Calculated properties

Crystal; Space group; System; Functional; Remark; Result
diamond (C); -; zinc substitutional, defect charge +1, spin moment 3 μB, concentration 1·10²⁰ cm⁻³, neglecting scattering by free electrons and holes; HSE06 (partly with r2SCAN force constants) + T-matrix and Boltzmann transport; "the same calculation in r2SCAN missed its lab check on dopants that give free carriers; leaves out scattering by the defect's spin or reorientation; from a small supercell, whose images affect the defect strongly"; "mean phonon-defect scattering rate from the force-constant change alone (4 THz) 0.26 ns⁻¹; mean phonon-defect scattering rate from the force-constant change alone (6 THz) 1.5 ns⁻¹; mean phonon-defect scattering rate from the force-constant change alone (8 THz) 5.8 ns⁻¹; mean phonon-defect scattering rate from the force-constant change alone (12 THz) 150 ns⁻¹; mean phonon-defect scattering rate from the force-constant change alone (16 THz) 130 ns⁻¹; mean phonon-defect scattering rate from the force-constant change alone (24 THz) 96 ns⁻¹"
wurtzite GaN; P63mc; Pb on Ga's site, charge +1, no free-carrier scattering, 1e20 defects/cm³; HSE06 (partly with r2SCAN force constants) + T-matrix and Boltzmann transport; "the same calculation in r2SCAN missed its lab check on dopants that give free carriers; the defect's scattering is probably a little low; from a small supercell, whose images affect the defect strongly"; "mean phonon-defect scattering rate from the force-constant change alone (1 THz) 0.013 ns⁻¹; mean phonon-defect scattering rate from the force-constant change alone (1.5 THz) 0.079 ns⁻¹; mean phonon-defect scattering rate from the force-constant change alone (2 THz) 0.29 ns⁻¹; mean phonon-defect scattering rate from the force-constant change alone (3 THz) 2.3 ns⁻¹; mean phonon-defect scattering rate from the force-constant change alone (4 THz) 28 ns⁻¹; mean phonon-defect scattering rate from the force-constant change alone (6 THz) 22 ns⁻¹"
c-BP; -; magnesium at an interstitial site, charge +2, defect conc. 1E20 cm-3, w/o free-carrier scattering; HSE06 (partly with r2SCAN force constants) + T-matrix and Boltzmann transport; "the same calculation in r2SCAN missed its lab check on dopants that give free carriers; from a small supercell, whose images affect the defect strongly"; "mean phonon-defect scattering rate from the force-constant change alone (1.5 THz) 0.024 ns⁻¹; mean phonon-defect scattering rate from the force-constant change alone (2 THz) 0.076 ns⁻¹; mean phonon-defect scattering rate from the force-constant change alone (3 THz) 0.41 ns⁻¹; mean phonon-defect scattering rate from the force-constant change alone (4 THz) 1.4 ns⁻¹; mean phonon-defect scattering rate from the force-constant change alone (6 THz) 10 ns⁻¹; mean phonon-defect scattering rate from the force-constant change alone (8 THz) 63 ns⁻¹"
monoclinic Ga2O3; -; tantalum at the gallium position, octahedral Ga site, +2 charge state, free-carrier scattering neglected, defect concentration 1×10²⁰ cm⁻³; HSE06 (partly with r2SCAN force constants) + T-matrix and Boltzmann transport; "the same calculation in r2SCAN missed its lab check on dopants that give free carriers; the defect's scattering is probably a little low; the longest shear waves are probably too slow"; mean phonon-defect scattering rate from the force-constant change alone (1 THz) 0.82 ns⁻¹
zinc blende BAs; -; hydrogen at an interstitial site, neutral charge state, 1 unpaired electron, defect concentration 1 × 10²⁰ cm⁻³; PBEsol (partly with r2SCAN force constants) + T-matrix and Boltzmann transport; "the same calculation in r2SCAN missed its lab check; leaves out scattering by the defect's spin or reorientation; from a small supercell, whose images affect the defect strongly; rough, as an atom is too loosely held to be harmonic"; "mean phonon-defect scattering rate from the force-constant change alone (1.5 THz) 0.27 ns⁻¹; mean phonon-defect scattering rate from the force-constant change alone (2 THz) 1.0 ns⁻¹; mean phonon-defect scattering rate from the force-constant change alone (3 THz) 12 ns⁻¹; mean phonon-defect scattering rate from the force-constant change alone (4 THz) 86 ns⁻¹; mean phonon-defect scattering rate from the force-constant change alone (6 THz) 32 ns⁻¹; mean phonon-defect scattering rate from the force-constant change alone (8 THz) 24 ns⁻¹"
AlSb; F-43m; B on Sb's site, charge -2, no free-carrier scattering, 1e20 defects/cm³; PBEsol (partly with r2SCAN force constants) + T-matrix and Boltzmann transport; "the same calculation in r2SCAN missed its lab check on dopants that give free carriers; the defect's scattering is probably a little low"; "mean phonon-defect scattering rate from the force-constant change alone (0.5 THz) 0.021 ns⁻¹; mean phonon-defect scattering rate from the force-constant change alone (1 THz) 0.56 ns⁻¹; mean phonon-defect scattering rate from the force-constant change alone (1.5 THz) 10 ns⁻¹; mean phonon-defect scattering rate from the force-constant change alone (2 THz) 68 ns⁻¹; mean phonon-defect scattering rate from the force-constant change alone (3 THz) 73 ns⁻¹"
3C-SiC; F-43m; Ni on Si's site, charge +2, no free-carrier scattering, 1e20 defects/cm³; PBEsol (partly with r2SCAN force constants) + T-matrix and Boltzmann transport; "the same calculation in r2SCAN missed its lab check on dopants that give free carriers; the defect's scattering is probably a little low; from a small supercell, whose images affect the defect strongly"; "mean phonon-defect scattering rate from the force-constant change alone (2 THz) 0.22 ns⁻¹; mean phonon-defect scattering rate from the force-constant change alone (3 THz) 1.1 ns⁻¹; mean phonon-defect scattering rate from the force-constant change alone (4 THz) 3.6 ns⁻¹; mean phonon-defect scattering rate from the force-constant change alone (6 THz) 15 ns⁻¹; mean phonon-defect scattering rate from the force-constant change alone (8 THz) 88 ns⁻¹; mean phonon-defect scattering rate from the force-constant change alone (12 THz) 77 ns⁻¹"
zinc blende GaAs; -; molybdenum at an interstitial site, neutral defects at 1e20 cm⁻³; HSE06 (partly with r2SCAN force constants) + T-matrix and Boltzmann transport; "the same calculation in r2SCAN missed its lab check; from a small supercell, whose images affect the defect strongly"; "mean phonon-defect scattering rate from the force-constant change alone (0.5 THz) 0.026 ns⁻¹; mean phonon-defect scattering rate from the force-constant change alone (1 THz) 0.59 ns⁻¹; mean phonon-defect scattering rate from the force-constant change alone (1.5 THz) 8.9 ns⁻¹; mean phonon-defect scattering rate from the force-constant change alone (2 THz) 110 ns⁻¹; mean phonon-defect scattering rate from the force-constant change alone (3 THz) 100 ns⁻¹; mean phonon-defect scattering rate from the force-constant change alone (4 THz) 52 ns⁻¹"
zinc blende InP; #216; oxygen at the phosphorus position, charge +1, defect conc. 1E20 cm-3, w/o free-carrier scattering; HSE06 (partly with r2SCAN force constants) + T-matrix and Boltzmann transport; "the same calculation in r2SCAN missed its lab check on dopants that give free carriers; the defect's scattering is probably a little low; the change in the bonds probably reaches beyond the atoms calculated"; "mean phonon-defect scattering rate from the force-constant change alone (0.5 THz) 0.0032 ns⁻¹; mean phonon-defect scattering rate from the force-constant change alone (1 THz) 0.15 ns⁻¹; mean phonon-defect scattering rate from the force-constant change alone (1.5 THz) 2.3 ns⁻¹; mean phonon-defect scattering rate from the force-constant change alone (2 THz) 17 ns⁻¹; mean phonon-defect scattering rate from the force-constant change alone (3 THz) 27 ns⁻¹"
diamond cubic Si; -; sulfur substitutional, 1 × 10²⁰ cm⁻³ defects in the +1 charge state, 1 unpaired electron each, excluding scattering by free carriers; HSE06 (partly with r2SCAN force constants) + T-matrix and Boltzmann transport; "the same calculation in r2SCAN missed its lab check on dopants that give free carriers; leaves out scattering by the defect's spin or reorientation; from a small supercell, whose images affect the defect strongly"; "mean phonon-defect scattering rate from the force-constant change alone (1 THz) 1.3 ns⁻¹; mean phonon-defect scattering rate from the force-constant change alone (1.5 THz) 10 ns⁻¹; mean phonon-defect scattering rate from the force-constant change alone (2 THz) 77 ns⁻¹; mean phonon-defect scattering rate from the force-constant change alone (3 THz) 200 ns⁻¹; mean phonon-defect scattering rate from the force-constant change alone (4 THz) 100 ns⁻¹; mean phonon-defect scattering rate from the force-constant change alone (6 THz) 100 ns⁻¹"
β-Si3N4; -; carbon at the nitrogen position, neutral defect with 1 unpaired electron, 2c nitrogen position on the 3-fold axis, 1e20 defects per cm³; PBEsol (partly with r2SCAN force constants) + T-matrix and Boltzmann transport; "the same calculation in r2SCAN missed its lab check; leaves out scattering by the defect's spin or reorientation; this method makes the pure crystal's conductivity far too high"; "mean phonon-defect scattering rate from the force-constant change alone (2 THz) 0.13 ns⁻¹; mean phonon-defect scattering rate from the force-constant change alone (3 THz) 1.0 ns⁻¹; mean phonon-defect scattering rate from the force-constant change alone (4 THz) 1.7 ns⁻¹; mean phonon-defect scattering rate from the force-constant change alone (6 THz) 23 ns⁻¹; mean phonon-defect scattering rate from the force-constant change alone (8 THz) 38 ns⁻¹; mean phonon-defect scattering rate from the force-constant change alone (12 THz) 28 ns⁻¹"
wurtzite BeO; -; fluorine at the oxygen position, charge +1, defect conc. 1E20 cm-3, w/o free-carrier scattering; HSE06 (partly with r2SCAN force constants) + T-matrix and Boltzmann transport; "the same calculation in r2SCAN missed its lab check on dopants that give free carriers; the defect's scattering is probably a little low"; "mean phonon-defect scattering rate from the force-constant change alone (3 THz) 0.21 ns⁻¹; mean phonon-defect scattering rate from the force-constant change alone (4 THz) 0.73 ns⁻¹; mean phonon-defect scattering rate from the force-constant change alone (6 THz) 9.9 ns⁻¹; mean phonon-defect scattering rate from the force-constant change alone (8 THz) 35 ns⁻¹; mean phonon-defect scattering rate from the force-constant change alone (12 THz) 54 ns⁻¹; mean phonon-defect scattering rate from the force-constant change alone (16 THz) 42 ns⁻¹"
rutile SnO2; -; molybdenum at the tin position, charge +2, defect conc. 1E20 cm-3, w/o free-carrier scattering; r2SCAN + T-matrix and Boltzmann transport; "this method missed its lab check on dopants that give free carriers; the defect's scattering is probably a little low; the change in the bonds probably reaches beyond the atoms calculated"; "mean phonon-defect scattering rate from the force-constant change alone (1.5 THz) 1.7 ns⁻¹; mean phonon-defect scattering rate from the force-constant change alone (2 THz) 54 ns⁻¹; mean phonon-defect scattering rate from the force-constant change alone (3 THz) 65 ns⁻¹; mean phonon-defect scattering rate from the force-constant change alone (4 THz) 73 ns⁻¹; mean phonon-defect scattering rate from the force-constant change alone (6 THz) 64 ns⁻¹; mean phonon-defect scattering rate from the force-constant change alone (8 THz) 120 ns⁻¹"
alpha-Al2O3; R-3c; Si on Al's site, charge -1, no free-carrier scattering, 1e20 defects/cm³; PBEsol (partly with r2SCAN force constants) + T-matrix and Boltzmann transport; "the same calculation in r2SCAN missed its lab check on dopants that give free carriers; the defect's scattering is probably a little low; rough, as a distortion around the defect is nearly unstable"; "mean phonon-defect scattering rate from the force-constant change alone (2 THz) 56 ns⁻¹; mean phonon-defect scattering rate from the force-constant change alone (3 THz) 260 ns⁻¹; mean phonon-defect scattering rate from the force-constant change alone (4 THz) 48 ns⁻¹; mean phonon-defect scattering rate from the force-constant change alone (6 THz) 200 ns⁻¹; mean phonon-defect scattering rate from the force-constant change alone (8 THz) 150 ns⁻¹; mean phonon-defect scattering rate from the force-constant change alone (12 THz) 150 ns⁻¹"
ZnInGaO4; #160; antimony at the zinc position, ordered approximant, net defect charge +3 e, 1×10²⁶ defects/m³, e-ph scattering omitted; PBEsol (partly with r2SCAN force constants) + T-matrix and Boltzmann transport; "the same calculation in r2SCAN missed its lab check on dopants that give free carriers; the defect's scattering is probably a little low; the real, disordered material conducts heat much less well"; "mean phonon-defect scattering rate from the force-constant change alone (0.5 THz) 0.071 ns⁻¹; mean phonon-defect scattering rate from the force-constant change alone (1 THz) 1.2 ns⁻¹; mean phonon-defect scattering rate from the force-constant change alone (1.5 THz) 7.8 ns⁻¹; mean phonon-defect scattering rate from the force-constant change alone (2 THz) 59 ns⁻¹; mean phonon-defect scattering rate from the force-constant change alone (3 THz) 63 ns⁻¹; mean phonon-defect scattering rate from the force-constant change alone (4 THz) 91 ns⁻¹"
zinc-blende AlP; F-43m; Sb on Al's site, neutral, 1e20 defects/cm³; PBEsol (partly with r2SCAN force constants) + T-matrix and Boltzmann transport; "the same calculation in r2SCAN missed its lab check; from a small supercell, whose images affect the defect strongly; the force constants are rough"; "mean phonon-defect scattering rate from the force-constant change alone (1 THz) 4.8 ns⁻¹; mean phonon-defect scattering rate from the force-constant change alone (1.5 THz) 83 ns⁻¹; mean phonon-defect scattering rate from the force-constant change alone (2 THz) 510 ns⁻¹; mean phonon-defect scattering rate from the force-constant change alone (3 THz) 120 ns⁻¹; mean phonon-defect scattering rate from the force-constant change alone (4 THz) 76 ns⁻¹; mean phonon-defect scattering rate from the force-constant change alone (6 THz) 48 ns⁻¹"